DFT results

At the r2SCAN level, Zr3CdN (110) [Pm-3m, cubic] shows a work function of 3.49 eV.

According to r2SCAN, the (001) surface of Tm2Ir2Cu [Immm] has a work function of 2.53 eV.

According to r2SCAN+rVV10, MoNi3 (100) [Pmmn, orthorhombic] (spin-restricted) has a work function of 5.17 eV.

At the r2SCAN level, Nb3Pd (113) [Cmmm, orthorhombic] shows a work function of 4.30 eV.

At the r2SCAN+rVV10 level, Y2OsC2 (101) [Pnma, orthorhombic] shows a work function of 3.36 eV.

According to r2SCAN, Sc3CO2 (10-1) [C2/m, monoclinic] has a work function of 1.71 eV.

At the r2SCAN level, titanium monosulfide (11-22) [P-6m2, hexagonal] shows a work function of 3.08 eV.

At the r2SCAN+rVV10 level, YbNiBi (110) [F-43m, cubic] shows a work function of 3.66 eV.

At the r2SCAN level, TbAl4 (112) [Imma, orthorhombic] shows a work function of 4.16 eV.

According to r2SCAN, Mo2Pd3 (20-3) [C2/m, monoclinic] has a work function of 4.72 eV.

At the r2SCAN level, V6OsSi (110) [Pm-3, cubic] shows a work function of 4.16 eV.

At the r2SCAN+rVV10 level, YZr4N4 (100) [I4/m, tetragonal] shows a work function of 2.78 eV.

At the r2SCAN level, Sr3FeN3 (0001) [P63/m, hexagonal] shows a work function of 2.48 eV.

According to r2SCAN, Ce2Ru3Ir3B4 (011) [P2/m, monoclinic] has a work function of 3.62 eV.

According to r2SCAN, the (001) surface of Pd5Sn2 [Pnma] has a work function of 4.46 eV.

At the r2SCAN level, Pd7Te3 (11-2) [C2/m, monoclinic] shows a work function of 4.72 eV.

According to PBEsol, ScNi (110) [Pm-3m, cubic] (spin-restricted) has a work function of 3.59 eV.

At the r2SCAN level, SrLaGa4 (10-12) [P6/mmm, hexagonal] shows a work function of 3.59 eV.

According to r2SCAN, LiAu2Si (301) [Pnma, orthorhombic] has a work function of 4.43 eV.

At the r2SCAN level, PrPt2Zn4 (301) [P42/mnm, tetragonal] shows a work function of 3.71 eV.

At the r2SCAN level, KCd2Ge2 (112) [I4/mmm, tetragonal] shows a work function of 3.91 eV.

According to r2SCAN, L11 silver antimony telluride (10-14) has a work function of 4.35 eV.

According to PBEsol, Zr2Ni3Si (10-10) [P63/mmc, hexagonal] (spin-restricted) has a work function of 3.76 eV.

According to r2SCAN+rVV10, Ta3Al (310) [Pm-3n, cubic] has a work function of 4.28 eV.